First-principles data

PBE0-D3(BJ)//ωB97X-D3(BJ) gives gaseous VOCl2⁻ (triplet, anion of: dichlorooxovanadium) (remark: the singlet is spin-contaminated, so the true gap is probably about twice this) a singlet energy relative to the triplet (without ZPE) of 0.33 eV.